Calculated properties

With HSE06 on r2SCAN geometries, we obtain for an O atom (bonded to 3 In and 1 Ga at 2.03 to 2.28 Å) in non-crystalline In-Ga oxide of metal composition In:Ga = 2:1 (defect-free, melt-quenched sample 3) (remark: such values missed their lab check; a learned potential made the glass) a nuclear quadrupole coupling constant C_Q of ¹⁷O of -1.93 MHz.